Compound, System, Method, Remark, Result
CH3Cl* dissociation to CH3* + Cl* at the (100) surface of rhodium, -, harmonic transition-state theory on RPBE//rev-vdW-DF2, -, "decadic logarithm of the forward rate coefficient in s⁻¹ at 200 °C 4.5; decadic logarithm of the forward rate coefficient in s⁻¹ at 300 °C 6.1; decadic logarithm of the forward rate coefficient in s⁻¹ at 400 °C 7.2; log10(k_rev/s⁻¹) at 300 °C, per site at unit coverages -3.4; reactive sticking coefficient at 300 °C (log10) -9.3"
the reaction HCN* → CH* + N* on Pt(111), -, harmonic transition-state theory on r2SCAN+rVV10//rev-vdW-DF2, the same calculation in rev-vdW-DF2 missed its lab check on barriers, "decadic logarithm of the forward rate coefficient in s⁻¹ at 200 °C -1.1; decadic logarithm of the forward rate coefficient in s⁻¹ at 300 °C 1.3; decadic logarithm of the forward rate coefficient in s⁻¹ at 400 °C 3.0; log10(k_rev/s⁻¹) at 300 °C, per site at unit coverages -4.7; reactive sticking coefficient at 300 °C (log10) -3.7"
reaction of adsorbed NH with adsorbed O to form adsorbed OH and adsorbed N on iridium (100), -, harmonic transition-state theory on optB88-vdW//rev-vdW-DF2, the same calculation in rev-vdW-DF2 missed its lab check on barriers, "log10 of the forward rate constant in s⁻¹ at 200 °C, per site at unit coverages 8.6; log10 of the forward rate constant in s⁻¹ at 300 °C, per site at unit coverages 9.3; log10 of the forward rate constant in s⁻¹ at 400 °C, per site at unit coverages 9.8; log10(k_rev/s⁻¹) at 300 °C, per site at unit coverages 11.1"
reaction SiH2I2* → SiH2I* + I* on Co/Si-terminated CoSi(100) precovered with 5.1 I per nm², cell cross-section 1.17 nm^2, harmonic transition-state theory on rev-vdW-DF2, "this method missed its lab check on clean surfaces' barriers; it may split as it lands; the layer rearranges into a higher form than its reference, and a lower one may exist; the search may have missed a lower arrangement of the layer; only an estimate, as no saddle converged", decadic logarithm of the forward rate coefficient in s⁻¹ at 200 °C -0.8; decadic logarithm of the forward rate coefficient in s⁻¹ at 300 °C 1.4; decadic logarithm of the forward rate coefficient in s⁻¹ at 400 °C 2.9
the reaction MoCp2Cl2* → MoCpCl2* + (Cp)* on Mo(110) precovered with 1.7 (Cp) per nm², 1.75 nm² cell, harmonic transition-state theory on optB88-vdW//rev-vdW-DF2, "the same calculation in rev-vdW-DF2 missed its lab check on clean surfaces' barriers; an adsorbed state may be short-lived; the path may rise further; only an estimate, as no saddle converged; may be too fast, as any rise to the separated fragments isn't counted", decadic logarithm of the forward rate coefficient in s⁻¹ at 200 °C 6.4; decadic logarithm of the forward rate coefficient in s⁻¹ at 300 °C 7.4; decadic logarithm of the forward rate coefficient in s⁻¹ at 400 °C 8.1
Langmuir–Hinshelwood step Ru(CO)5* + O* → Ru(CO)4* + CO2* on the (0001) surface of Ru precovered with 10.1 O per nm², cell cross-section 1.59 nm^2, harmonic transition-state theory on optB88-vdW//rev-vdW-DF2, "the same calculation in rev-vdW-DF2 missed its lab check on clean surfaces' barriers; an adsorbed state may be short-lived; the path may rise further; only an estimate, as no saddle converged; may be too fast, as any rise to the separated fragments isn't counted", "log10 of the forward rate constant in s⁻¹ at 200 °C, per site at unit coverages -6.6; log10 of the forward rate constant in s⁻¹ at 300 °C, per site at unit coverages -3.1; log10 of the forward rate constant in s⁻¹ at 400 °C, per site at unit coverages -0.7"
reaction TiCpCl3* → Ti(cyclo[CCHCHCHCH])Cl3* + H* on Al-terminated Al3Ti(110) precovered with 8.6 Cl per nm², cell cross-section 1.4 nm^2, harmonic transition-state theory on RPBE//rev-vdW-DF2, "the surface itself rearranges; an adsorbed state may be short-lived; the layer rearranges into a higher form than its reference, and a lower one may exist; may include a further rebuilding of the surface; the layer is metastable; may be too fast, as any rise to the separated fragments isn't counted; the reactant is unbound in this method, so this means little", decadic logarithm of the forward rate coefficient in s⁻¹ at 200 °C -18.8; decadic logarithm of the forward rate coefficient in s⁻¹ at 300 °C -13.4; decadic logarithm of the forward rate coefficient in s⁻¹ at 400 °C -9.6
"SiH2I2* → SiH2I* + I* elementary reaction on Si-terminated IrSi ((011) facet, axes b < a < c) with an Cl precoverage of 8.9 per nm²", cell cross-section 1.57 nm^2, harmonic transition-state theory on optB88-vdW//rev-vdW-DF2, the same calculation in rev-vdW-DF2 missed its lab check on clean surfaces' barriers; it may split as it lands; DFT didn't follow the whole path, decadic logarithm of the forward rate coefficient in s⁻¹ at 200 °C 1.4; decadic logarithm of the forward rate coefficient in s⁻¹ at 300 °C 3.2; decadic logarithm of the forward rate coefficient in s⁻¹ at 400 °C 4.5
elementary step CH2C* + * → CHC* + H* on NiAl(100) with Al termination, -, harmonic transition-state theory on rev-vdW-DF2, this method missed its lab check on barriers, "decadic logarithm of the forward rate coefficient in s⁻¹ at 200 °C 4.8; decadic logarithm of the forward rate coefficient in s⁻¹ at 300 °C 6.2; decadic logarithm of the forward rate coefficient in s⁻¹ at 400 °C 7.3; log10(k_rev/s⁻¹) at 300 °C, per site at unit coverages 4.6"
the reaction Sc(Me-amd)3* → Sc(CH3NC(CH3)NCH2)(Me-amd)2* + H* on Al/Sc-terminated Al3Sc(111) precovered with 6.9 H per nm², "2.03 nm² cell, Me-amd: N,N'-dimethylacetamidinate", harmonic transition-state theory on rev-vdW-DF2, "this method missed its lab check on clean surfaces' barriers; the layer rearranges into a higher form than its reference, and a lower one may exist; the search may have missed a lower arrangement of the layer; may be too fast, as any rise to the separated fragments isn't counted", "decadic logarithm of the forward rate coefficient in s⁻¹ at 200 °C 2.7; decadic logarithm of the forward rate coefficient in s⁻¹ at 300 °C 4.6; decadic logarithm of the forward rate coefficient in s⁻¹ at 400 °C 5.9; log10(reaction probability per collision from the gas) at 300 °C, site blocking by the layer ignored -1.9"
surface reaction TaBr5(a) → TaBr4(a) + Br(a) on the Al termination of Al3Ta(110) in the presence of 17.2 preadsorbed Al atoms per nm², cell cross-section 1.4 nm^2, harmonic transition-state theory on RPBE//rev-vdW-DF2, "the saddle has no imaginary mode on a rigid slab; may be too fast, as any rise to the separated fragments isn't counted; the reactant is unbound in this method, so this means little", decadic logarithm of the forward rate coefficient in s⁻¹ at 200 °C 8.9; decadic logarithm of the forward rate coefficient in s⁻¹ at 300 °C 9.4; decadic logarithm of the forward rate coefficient in s⁻¹ at 400 °C 9.8
reaction Hf(MeCp)(NH3)* → Hf(MeCp)* + NH3* on Hf/N-terminated HfN(100), -, harmonic transition-state theory on optB88-vdW//rev-vdW-DF2, the same calculation in rev-vdW-DF2 missed its lab check on barriers, "decadic logarithm of the forward rate coefficient in s⁻¹ at 200 °C 6.0; decadic logarithm of the forward rate coefficient in s⁻¹ at 300 °C 7.4; decadic logarithm of the forward rate coefficient in s⁻¹ at 400 °C 8.3; log10(k_rev/s⁻¹) at 300 °C, per site at unit coverages 4.5"